Computed values

| crystal | system | method | remark | bromine–silicon bond length [Å] | z − z(top heavy atom of the adsorbate-free surface) [Å] |
|---|---|---|---|---|---|
| bare Ir(111) | Br atom (bonded to Si) of intact adsorbed SiBr4, coverage 0.98 per nm² | r²SCAN+rVV10 | at best metastable, as a reacted form is lower | 2.29 | 4.7 |